Simulation summary

* rock-salt TiC, neutral C vacancy, 32-atom supercell: r2SCAN+rVV10 density of states within about 0.4 eV of the Fermi energy 0.204 states/eV per atom